{"compound": "CoNi9Ge2", "space_group": "P4/mmm", "method": "DFT-r2SCAN", "cobalt 3d occupation number per atom": 7.6, "mean energy of the filled cobalt 3d states measured from the Fermi level [eV]": -3.04, "nickel 3d occupation number per atom": 8.8, "mean energy of the filled nickel 3d states measured from the Fermi level [eV]": -2.21, "germanium 4s occupation number per atom": 1.5, "mean energy of the filled germanium 4s states measured from the Fermi level [eV]": -9.90}
{"compound": "La6FeSn2", "space_group": "P-62m, No. 189", "method": "DFT-r2SCAN", "lanthanum 5d occupation number per atom": 2.2, "mean energy of the filled lanthanum 5d states measured from the Fermi level [eV]": -1.50, "lanthanum 4f occupation number per atom": 0.1, "mean energy of the filled lanthanum 4f states measured from the Fermi level [eV]": -1.10, "iron 3d occupation number per atom": 6.6, "mean energy of the filled iron 3d states measured from the Fermi level [eV]": -2.77}
{"compound": "Y3MgAg3In2", "space_group": "Amm2, No. 38", "method": "DFT-r2SCAN", "indium 5p occupation number per atom": 2.7, "mean energy of the filled indium 5p states measured from the Fermi level [eV]": -2.29}
{"compound": "Y2Sc3Pt2", "space_group": "C2/m", "method": "DFT-r2SCAN", "yttrium 4d occupation number per atom": 2.1, "mean energy of the filled yttrium 4d states measured from the Fermi level [eV]": -1.58, "scandium 3d occupation number per atom": 1.8, "mean energy of the filled scandium 3d states measured from the Fermi level [eV]": -1.80, "platinum 5d occupation number per atom": 9.0, "mean energy of the filled platinum 5d states measured from the Fermi level [eV]": -3.88}